Simulation summary

monoclinic GaAl$_{5}$N$_{4}$P$_{2}$ (Cm), neutral aluminum-on-phosphorus antisite defect (site 2 of 2), calculated in a cell of 24 atoms by BLYP (remark: doubtful) → total spin magnetic moment of the cell 0.118 μ_B, maximum spin magnetic moment on a single atom 0.035 μ_B
trigonal MgCdSSe (P3m1), neutral hydrogen in an interstitial position, calculated in a cell of 48 atoms by DFT-PBEsol (remark: doubtful) → total spin magnetic moment of the cell 0.249 μ_B, maximum spin magnetic moment on a single atom 0.007 μ_B
Ni3In (P63/mmc), Pt substituting for In, 1 in 6 by hybrid DFT (HSE06) (remark: doubtful) → total spin magnetic moment of the cell 12.71 μ_B
orthorhombic CN (Pnnm), selenium substitutional on nitrogen, 1-in-32 replacement by PBEsol+SOC → total spin magnetic moment of the cell 1 μ_B, maximum spin magnetic moment on a single atom 0.351 μ_B, maximum on-site orbital magnetic moment (absolute value) 0.001 μ_B
orthorhombic SiS$_{2}$ (Ibam), antimony substitutional on silicon, 1-in-12 replacement by DFT (LDA) → total spin magnetic moment of the cell 1 μ_B, maximum spin magnetic moment on a single atom 0.298 μ_B
rhombohedral SrPdF$_{6}$ (R$\bar{3}$m), sulfur substitutional on fluorine, 1-in-24 replacement by DFT (r2SCAN) → total spin magnetic moment of the cell 1 μ_B, maximum spin magnetic moment on a single atom 0.605 μ_B
monoclinic FeAsO$_{4}$, nickel substitutional on iron, 1-in-8 replacement by hybrid DFT (HSE06) (remark: not the ground state; doubtful: a missing or small moment may come from starting with too little spin, or none) → total spin magnetic moment of the cell 36 μ_B
Na2TaVSe4 (P-6m2), I substituting for Se (3-fold site), 1 in 16 by mTASK (remark: doubtful) → total spin magnetic moment of the cell 9.062 μ_B
TlNiGaF6 (P312), neutral Li interstitial, 27-atom cell by r²SCAN+rVV10 → total spin magnetic moment of the cell 5 μ_B, maximum spin magnetic moment on a single atom 1.507 μ_B
rutile TiO2 (P42/mnm), Br substituting for O, 1 in 32 by r²SCAN+D3(BJ)-ATM → total spin magnetic moment of the cell 0.940 μ_B, maximum spin magnetic moment on a single atom 0.149 μ_B
TeOSe (P21/m), P substituting for Se, 1 in 8 by r²SCAN+D3(BJ)-ATM → total spin magnetic moment of the cell 1 μ_B, maximum spin magnetic moment on a single atom 0.508 μ_B
orthorhombic BeSiN$_{2}$ (Pna2$_{1}$), silver substitutional on beryllium, 1-in-8 replacement by DFT (r2SCAN) → total spin magnetic moment of the cell 1 μ_B, maximum spin magnetic moment on a single atom 0.293 μ_B
orthorhombic CuGeO$_{3}$, bromine substitutional on oxygen (3-fold site), 1-in-18 replacement by GAM (remark: not the ground state; doubtful: the moment doesn't fit the electron count, so bands are partly filled on this k-mesh) → total spin magnetic moment of the cell 4.253 μ_B, maximum spin magnetic moment on a single atom 0.536 μ_B
HgTeO3 (P-1), Ga substituting for Hg (5-fold site), 1 in 8 by DFT-PBEsol (remark: doubtful: the moment doesn't fit the electron count, so bands are partly filled on this k-mesh) → total spin magnetic moment of the cell 0.670 μ_B, maximum spin magnetic moment on a single atom 0.086 μ_B
monoclinic HgGa$_{2}$Se$_{2}$Te$_{2}$ (C2), antimony substitutional on tellurium, 1-in-10 replacement by DFT-PBEsol (remark: doubtful: the moment doesn't fit the electron count, so bands are partly filled on this k-mesh) → total spin magnetic moment of the cell 0.654 μ_B, maximum spin magnetic moment on a single atom 0.131 μ_B
MnCu$_{2}$Al Heusler alloy, silicon substitutional on aluminum, doped with 25% silicon by DFT (LDA) → total spin magnetic moment of the cell 13.17 μ_B, maximum spin magnetic moment on a single atom 3.042 μ_B
monoclinic Cs$_{4}$HClBr$_{2}$ (P2/m), tellurium substitutional on bromine (site 2 of 2), 1-in-8 replacement by DFT-PBEsol → total spin magnetic moment of the cell 1 μ_B, maximum spin magnetic moment on a single atom 0.546 μ_B
trigonal ZrSn$_{3}$S$_{8}$ (P3m1), arsenic substitutional on sulfur (site 4 of 8), 1-in-24 replacement by r²SCAN+D3(BJ) → total spin magnetic moment of the cell 1 μ_B, maximum spin magnetic moment on a single atom 0.326 μ_B
NaCaLaF6 (P3), neutral F vacancy (next to 2 Ca, 8 F, 1 La and 1 Na), 27-atom cell by DFT-PBEsol → total spin magnetic moment of the cell 1 μ_B, maximum spin magnetic moment on a single atom 0.092 μ_B
monoclinic InNbO$_{4}$ (P2/c), platinum substitutional on indium, 1-in-8 replacement by r²SCAN+rVV10 → total spin magnetic moment of the cell 1 μ_B, maximum spin magnetic moment on a single atom 0.532 μ_B
zircon GdVO$_{4}$, silicon substitutional on oxygen, 1-in-24 replacement by DFT-PBEsol → total spin magnetic moment of the cell 43.97 μ_B, maximum spin magnetic moment on a single atom 6.882 μ_B
2H-CuAlO2 (P63/mmc), Cd substituting for Cu, 1 in 8 by BEEF-vdW → total spin magnetic moment of the cell 0.938 μ_B, maximum spin magnetic moment on a single atom 0.173 μ_B
cubic K$_{2}$FeO$_{6}$I (Fm$\bar{3}$m), neutral iodine vacancy, calculated in a cell of 40 atoms by DFT-PBEsol (remark: not the ground state; doubtful: the moment doesn't fit the electron count, so bands are partly filled on this k-mesh) → total spin magnetic moment of the cell 13.26 μ_B, maximum spin magnetic moment on a single atom 3.659 μ_B
orthorhombic MgCu$_{2}$SiS$_{4}$ (Pmn2$_{1}$), nickel substitutional on magnesium, 1-in-4 replacement by DFT (r2SCAN) → total spin magnetic moment of the cell 2 μ_B, maximum spin magnetic moment on a single atom 1.289 μ_B